Computed values

The reaction [C5H9O2]* + Ru(tmm)(CO)3 → [C5H9O2]Ru(tmm)(CO)2* + CO (Ru(tmm)(CO)3 = tricarbonyl(trimethylenemethane)ruthenium) at a full inhibitor layer of pivalic acid (bound by tBuCOOH + OH* → C5H9O2* + H2O; 2.8 per nm²), less one molecule per cell, on a-SiO2 with a surface OH coverage of 4.1 per nm² (lateral cell area 1.45 nm², under 10 Pa of gas) was studied in transition-state theory on HSE06-D3(BJ)//r²SCAN+rVV10 (remark: not checked against measurements; an unconfirmed saddle; one patch of a glass that a learned potential made; the slab has a lower form; with estimated vibrations), where its log10 of the net turnover frequency in s⁻¹ at 150 °C, neglecting competing reactions equals -14.1, its log10 of the net turnover frequency in s⁻¹ at 250 °C, neglecting competing reactions equals -11.6 and its log10 of the net turnover frequency in s⁻¹ at 350 °C, neglecting competing reactions equals -9.8.